pseudomorphic Re on monolayer WSe2; rev-vdW-DF2 (remark: the same calculation in r2SCAN+rVV10 missed its lab check on wetting; a form with a torn or sheared substrate is lower); energy per atom to add ML 1, referenced to strain-free bulk metal (negative if wetting) 4.85 eV; film growth energy per atom for monolayer 2, referenced to the relaxed bulk metal -1.13 eV; formation energy of the first monolayer per unit area, from the bulk metal and the bare substrate 8.22 J/m2; cohesive energy per atom of the first monolayer on the substrate, including film–substrate bonding, vs. free atoms (positive = bound) 3.23 eV
pseudomorphic Pt overlayer on Pd(110); r2SCAN+rVV10 (remark: this method missed its lab check on wetting; the program warned about an electronic state; the slab's magnetism may be an artefact); energy per atom to add ML 1, referenced to strain-free bulk metal (negative if wetting) 0.22 eV; film growth energy per atom for monolayer 2, referenced to the relaxed bulk metal -0.05 eV; film growth energy per atom for monolayer 3, referenced to the relaxed bulk metal 0.01 eV; formation energy of the first monolayer per unit area, from the bulk metal and the bare substrate 0.32 J/m2; cohesive energy per atom of the first monolayer on the substrate, including film–substrate bonding, vs. free atoms (positive = bound) 5.89 eV; E_buried − E_overlayer per film atom, for the first monolayer under the top substrate layer -0.30 eV
pseudomorphic Ru on clean TiN(100); rev-vdW-DF2 (remark: the same calculation in r2SCAN+rVV10 missed its lab check on wetting); energy per atom to add ML 1, referenced to strain-free bulk metal (negative if wetting) 1.62 eV; film growth energy per atom for monolayer 2, referenced to the relaxed bulk metal 0.07 eV; film growth energy per atom for monolayer 3, referenced to the relaxed bulk metal 0.54 eV; formation energy of the first monolayer per unit area, from the bulk metal and the bare substrate 2.90 J/m2; cohesive energy per atom of the first monolayer on the substrate, including film–substrate bonding, vs. free atoms (positive = bound) 5.54 eV
pseudomorphic Nb overlayer on Au(111); r2SCAN+rVV10 (remark: this method missed its lab check on wetting); energy per atom to add ML 1, referenced to strain-free bulk metal (negative if wetting) 0.79 eV; film growth energy per atom for monolayer 2, referenced to the relaxed bulk metal -0.08 eV; film growth energy per atom for monolayer 3, referenced to the relaxed bulk metal 0.12 eV; formation energy of the first monolayer per unit area, from the bulk metal and the bare substrate 1.73 J/m2; cohesive energy per atom of the first monolayer on the substrate, including film–substrate bonding, vs. free atoms (positive = bound) 5.97 eV; E_buried − E_overlayer per film atom, for the first monolayer under the top substrate layer -0.87 eV
pseudomorphic Ag overlayer on Pd(110); rev-vdW-DF2 (remark: the same calculation in r2SCAN+rVV10 missed its lab check on wetting); energy per atom to add ML 1, referenced to strain-free bulk metal (negative if wetting) -0.51 eV; film growth energy per atom for monolayer 2, referenced to the relaxed bulk metal -0.05 eV; film growth energy per atom for monolayer 3, referenced to the relaxed bulk metal -0.01 eV; formation energy of the first monolayer per unit area, from the bulk metal and the bare substrate -0.75 J/m2; cohesive energy per atom of the first monolayer on the substrate, including film–substrate bonding, vs. free atoms (positive = bound) 3.27 eV; E_buried − E_overlayer per film atom, for the first monolayer under the top substrate layer 0.40 eV
pseudomorphic Zn overlayer on Pd(111); rev-vdW-DF2 (remark: the same calculation in r2SCAN+rVV10 missed its lab check on wetting); energy per atom to add ML 1, referenced to strain-free bulk metal (negative if wetting) -0.76 eV; film growth energy per atom for monolayer 2, referenced to the relaxed bulk metal -0.09 eV; film growth energy per atom for monolayer 3, referenced to the relaxed bulk metal -0.01 eV; formation energy of the first monolayer per unit area, from the bulk metal and the bare substrate -1.83 J/m2; cohesive energy per atom of the first monolayer on the substrate, including film–substrate bonding, vs. free atoms (positive = bound) 1.86 eV; E_buried − E_overlayer per film atom, for the first monolayer under the top substrate layer -0.40 eV
rhenium film strained to the in-plane lattice constant of monolayer WS2; rev-vdW-DF2 (remark: the same calculation in r2SCAN+rVV10 missed its lab check on wetting); energy per atom to add ML 1, referenced to strain-free bulk metal (negative if wetting) 3.84 eV; film growth energy per atom for monolayer 2, referenced to the relaxed bulk metal -0.50 eV; film growth energy per atom for monolayer 3, referenced to the relaxed bulk metal 0.92 eV; formation energy of the first monolayer per unit area, from the bulk metal and the bare substrate 7.06 J/m2; cohesive energy per atom of the first monolayer on the substrate, including film–substrate bonding, vs. free atoms (positive = bound) 4.24 eV
pseudomorphic W on Nb(110); RPBE (remark: the same calculation in r2SCAN+rVV10 missed its lab check on wetting); energy per atom to add ML 1, referenced to strain-free bulk metal (negative if wetting) 0.52 eV; film growth energy per atom for monolayer 2, referenced to the relaxed bulk metal 0.05 eV; film growth energy per atom for monolayer 3, referenced to the relaxed bulk metal 0.11 eV; formation energy of the first monolayer per unit area, from the bulk metal and the bare substrate 1.07 J/m2; cohesive energy per atom of the first monolayer on the substrate, including film–substrate bonding, vs. free atoms (positive = bound) 7.13 eV; E_buried − E_overlayer per film atom, for the first monolayer under the top substrate layer -0.51 eV
pseudomorphic Zn overlayer on Cu(100); PBEsol (remark: the same calculation in r2SCAN+rVV10 missed its lab check on wetting); energy per atom to add ML 1, referenced to strain-free bulk metal (negative if wetting) -0.36 eV; film growth energy per atom for monolayer 2, referenced to the relaxed bulk metal 0.04 eV; film growth energy per atom for monolayer 3, referenced to the relaxed bulk metal 0.09 eV; formation energy of the first monolayer per unit area, from the bulk metal and the bare substrate -0.90 J/m2; cohesive energy per atom of the first monolayer on the substrate, including film–substrate bonding, vs. free atoms (positive = bound) 1.94 eV; E_buried − E_overlayer per film atom, for the first monolayer under the top substrate layer 0.21 eV
pseudomorphic Pb overlayer on Nb(100); PBEsol (remark: the same calculation in r2SCAN+rVV10 missed its lab check on wetting); energy per atom to add ML 1, referenced to strain-free bulk metal (negative if wetting) -1.05 eV; film growth energy per atom for monolayer 2, referenced to the relaxed bulk metal 0.06 eV; formation energy of the first monolayer per unit area, from the bulk metal and the bare substrate -1.57 J/m2; E_buried − E_overlayer per film atom, for the first monolayer under the top substrate layer 2.40 eV
pseudomorphic Ta overlayer on Mo(100); PBEsol (remark: the same calculation in r2SCAN+rVV10 missed its lab check on wetting); energy per atom to add ML 1, referenced to strain-free bulk metal (negative if wetting) -0.33 eV; film growth energy per atom for monolayer 2, referenced to the relaxed bulk metal -0.12 eV; film growth energy per atom for monolayer 3, referenced to the relaxed bulk metal -0.13 eV; formation energy of the first monolayer per unit area, from the bulk metal and the bare substrate -0.54 J/m2; cohesive energy per atom of the first monolayer on the substrate, including film–substrate bonding, vs. free atoms (positive = bound) 9.26 eV; E_buried − E_overlayer per film atom, for the first monolayer under the top substrate layer 0.13 eV
pseudomorphic Ta overlayer on Al(111); r2SCAN+rVV10 (remark: this method missed its lab check on wetting); energy per atom to add ML 1, referenced to strain-free bulk metal (negative if wetting) 0.89 eV; film growth energy per atom for monolayer 2, referenced to the relaxed bulk metal 0.03 eV; film growth energy per atom for monolayer 3, referenced to the relaxed bulk metal 0.21 eV; formation energy of the first monolayer per unit area, from the bulk metal and the bare substrate 2.08 J/m2; cohesive energy per atom of the first monolayer on the substrate, including film–substrate bonding, vs. free atoms (positive = bound) 7.41 eV; E_buried − E_overlayer per film atom, for the first monolayer under the top substrate layer -1.06 eV
pseudomorphic Pt on Al(110); RPBE (remark: the same calculation in r2SCAN+rVV10 missed its lab check on wetting; the first layer mixes with or tears the substrate; includes a change of the substrate itself); energy per atom to add ML 1, referenced to strain-free bulk metal (negative if wetting) -2.08 eV; formation energy of the first monolayer per unit area, from the bulk metal and the bare substrate -2.85 J/m2; cohesive energy per atom of the first monolayer on the substrate, including film–substrate bonding, vs. free atoms (positive = bound) 6.91 eV
pseudomorphic Ni overlayer on Rh(110); PBEsol (remark: the same calculation in r2SCAN+rVV10 missed its lab check on wetting); energy per atom to add ML 1, referenced to strain-free bulk metal (negative if wetting) -0.08 eV; film growth energy per atom for monolayer 2, referenced to the relaxed bulk metal 0.25 eV; formation energy of the first monolayer per unit area, from the bulk metal and the bare substrate -0.13 J/m2; cohesive energy per atom of the first monolayer on the substrate, including film–substrate bonding, vs. free atoms (positive = bound) 5.54 eV; E_buried − E_overlayer per film atom, for the first monolayer under the top substrate layer 0.33 eV
pseudomorphic Os overlayer on Ir(100); rev-vdW-DF2 (remark: the same calculation in r2SCAN+rVV10 missed its lab check on wetting); energy per atom to add ML 1, referenced to strain-free bulk metal (negative if wetting) 0.55 eV; film growth energy per atom for monolayer 2, referenced to the relaxed bulk metal 0.01 eV; film growth energy per atom for monolayer 3, referenced to the relaxed bulk metal 0.17 eV; formation energy of the first monolayer per unit area, from the bulk metal and the bare substrate 1.18 J/m2; cohesive energy per atom of the first monolayer on the substrate, including film–substrate bonding, vs. free atoms (positive = bound) 8.17 eV; E_buried − E_overlayer per film atom, for the first monolayer under the top substrate layer -0.63 eV
coherent Cu/Co(111) film-substrate system with Cu strained to an fcc Co substrate; rev-vdW-DF2 (remark: the same calculation in r2SCAN+rVV10 missed its lab check on wetting); energy per atom to add ML 1, referenced to strain-free bulk metal (negative if wetting) -0.13 eV; film growth energy per atom for monolayer 2, referenced to the relaxed bulk metal -0.01 eV; film growth energy per atom for monolayer 3, referenced to the relaxed bulk metal 0.01 eV; formation energy of the first monolayer per unit area, from the bulk metal and the bare substrate -0.39 J/m2; cohesive energy per atom of the first monolayer on the substrate, including film–substrate bonding, vs. free atoms (positive = bound) 3.73 eV; E_buried − E_overlayer per film atom, for the first monolayer under the top substrate layer 0.45 eV